HSE06 gives Cd<sub>4</sub>Hg<sub>2</sub>K<sub>2</sub>Se<sub>6</sub>Te [P4<sub>2</sub>nm, tetragonal] a calculated minimum direct band gap of 1.79 eV, a calculated E<sub>g</sub>^SOC of 1.69 eV, a calculated density of 5.54 g/cc and an energy above the convex hull of competing phases of 15 meV per atom.
r2SCAN predicts that CoRuGa2 [Fm-3m] has a net magnetic moment μ of 0.00 Bohr magnetons per atom.
DD-r2SCANH with spin-orbit coupling predicts that O<sub>3</sub>RaZr [Pm-3m, cubic] has a calculated energy gap of 5.53 eV.
r2SCAN predicts that the (010) surface of PON [Cc] has a surface energy σ of 1.18 J/m².
r2SCAN+rVV10 gives Li5PbBi5ZnCl24 [I-4] a volume of 23.7 A^3/atom.
HSE06 gives GeSeTe [I2<sub>1</sub>2<sub>1</sub>2<sub>1</sub>, orthorhombic] a calculated minimum direct band gap of 1.45 eV.
r2SCAN+rVV10 predicts that Bi<sub>2</sub>Pb<sub>5</sub>Te<sub>8</sub> [C2/m, monoclinic] has a calculated density of 7.88 g/cc, an energy above the convex hull of competing phases of 59 meV per atom and a cohesion energy of 3.07 eV per atom.
r2SCAN predicts that SSc<sub>2</sub>Si [I4<sub>1</sub>/amd, tetragonal] (spin-orbit: if heavy) has an electrical resistivity of a square nanowire 8 nm wide at 300 K (r2SCAN, with any SOC correction) of 59.5 micro-ohm cm.
Boltzmann equation in the hybrid HSE06 gives Al<sub>2</sub>As<sub>4</sub>HgSi [Pmn2<sub>1</sub>, orthorhombic] (temperature: 300, grain: 50) an average lattice thermal conductivity at 300 K from the Boltzmann transport equation (HSE06) of 6.32 W m-1 K-1, a lattice thermal conductivity along the least conductive direction at 300 K (BTE, HSE06) of 5.36 W m-1 K-1, an anisotropy factor κ<sub>lat</sub>(max)/κ<sub>lat</sub>(min) at T = 300 K from the BTE with the HSE06 hybrid functional of 1.28, a phonon ⟨Γ/ω⟩ at 300 K (HSE06, BTE) of 0.78 %, an off-diagonal share of the lattice thermal conductivity at 300 K in an HSE06 BTE calculation of 1.65 % and a κ<sub>l</sub>,avg (HSE06, T = 300 K, grain size 50 nm) of 2.3 W m-1 K-1.
PBEsol predicts that O<sub>2</sub>PdSc [R-3m, rhombohedral] has a shear modulus of elasticity of 53 GPa and a Young's modulus of 143 GPa.
PBEsol gives BS<sub>3</sub>Y<sub>4</sub> [Cmmm, orthorhombic] a bulk elastic modulus of 95 GPa.
HSE06 predicts that Ge<sub>7</sub>Se<sub>8</sub> [Amm2, orthorhombic] has a calculated minimum direct band gap of 1.20 eV and a calculated E<sub>g</sub>^SOC of 0.83 eV.
r2SCAN+U gives Cr<sub>3</sub>O<sub>5</sub> [P-1, triclinic] a bulk elastic modulus of 154 GPa.
r2SCAN+rVV10 gives a (061) slab of Bi<sub>3</sub>In<sub>4</sub> [Cmcm, orthorhombic] (remark: perhaps lowered by a distortion) a surface energy σ of 0.53 J/m².
r2SCAN+rVV10 predicts that the (01-11) surface of TcPt2 [P-3m1] has a surface energy σ of 2.29 J/m².
r2SCAN gives AcTaO4 [Cmc21] a largest principal value of the r2SCAN BTE lattice thermal conductivity tensor at 600 K of 3.00 W m-1 K-1.
DD-r2SCANH with spin-orbit coupling predicts that Ga<sub>2</sub>NaTe<sub>3</sub>Tl [C2/m, monoclinic] has a calculated energy gap of 1.46 eV.
HSE06 predicts that As<sub>3</sub>GaIn<sub>2</sub>Mg<sub>3</sub>Se<sub>3</sub> [Pmn2<sub>1</sub>, orthorhombic] has an E<sub>form</sub> of -0.87 eV per atom.
PBEsol gives Fe<sub>3</sub>NiP<sub>10</sub>Se<sub>2</sub> [P-1, triclinic] an E<sub>form</sub> of -0.49 eV per atom.
Boltzmann equation in PET-MAD, on a structure that the potential relaxed and DFT didn't predicts that Lu2Y2HfGe2O12 [C2/m] (temperature: 300) has an average phonon thermal conductivity at 300 K from Boltzmann transport with an ML potential of 10.57 W m-1 K-1, a lattice thermal conductivity along the most conductive direction at 300 K from the Boltzmann transport equation with a machine-learned potential of 12.04 W m-1 K-1, a lowest principal lattice thermal conductivity (LTC) at 300 K from a phonon BTE calculation with a machine learning potential (MLP) of 8.46 W m-1 K-1, a ratio of largest to smallest principal lattice thermal conductivity at 300 K from the phonon Boltzmann equation with a machine-learnt potential of 1.42, a direction-averaged LTC in the isotopically pure limit at 300 K (MLP-based phonon BTE) of 10.63 W m-1 K-1 and an average phonon linewidth-to-frequency ratio at 300 K from the Boltzmann transport equation with a machine-learned interatomic potential of 1.44 %.
r2SCAN gives AlHf<sub>2</sub>Re [Fm-3m, cubic] a bulk elastic modulus of 170 GPa.
r2SCAN+rVV10 predicts that B<sub>2</sub>S<sub>4</sub>Zn [I-4, tetragonal] has an interband spacing to the next-higher band at the electron band edge of 0.56 eV, a minimum VB1–VB2 splitting over states near the VBM of 0.03 eV, a m<sub>h</sub>* along the lightest direction of 1.01 m_e, an effective hole mass m<sub>h</sub>* along the direction of largest mass of 1.06 m_e, a splitting between the spin-up and spin-down valence band maxima of 0.00 eV and a VB1–VB2 splitting at the VBM of 0.07 eV.
r2SCAN predicts that K<sub>3</sub>O<sub>12</sub>RbTa<sub>4</sub> [Im-3m, cubic] has a net magnetic moment μ of 0.00 Bohr magnetons per atom.
Boltzmann equation in PET-OMat, on a structure that the potential relaxed and DFT didn't gives MgO<sub>2</sub>V [R-3m, rhombohedral] (temperature: 300) an average phonon thermal conductivity at 300 K from Boltzmann transport with an ML potential of 23.40 W m-1 K-1, a lattice thermal conductivity along the most conductive direction at 300 K from the Boltzmann transport equation with a machine-learned potential of 25.39 W m-1 K-1, a lowest principal lattice thermal conductivity (LTC) at 300 K from a phonon BTE calculation with a machine learning potential (MLP) of 19.41 W m-1 K-1, a ratio of largest to smallest principal lattice thermal conductivity at 300 K from the phonon Boltzmann equation with a machine-learnt potential of 1.31, a direction-averaged LTC in the isotopically pure limit at 300 K (MLP-based phonon BTE) of 24.51 W m-1 K-1 and an average phonon linewidth-to-frequency ratio at 300 K from the Boltzmann transport equation with a machine-learned interatomic potential of 0.86 %.